Simulation summary

r2SCAN molecular dynamics run on clean Cu(111) surface after addition of 6.1 F/nm², recoil ejection of CuF from the surface, kick along the outward normal to the group CuF as a whole with ligands that it shared with its neighbours, which has 9 Cu-Cu and 2 F-Cu bonds to the surface and whose Cu lies 1.44 Å below the highest atom, 0.66 nm² cell at 0 K (remark: not checked against measurements; may be off, as the trajectory didn't conserve energy well) finished: estimated outward kinetic energy of the ejected CuF after a recoil of 5.356 eV = 0.08 eV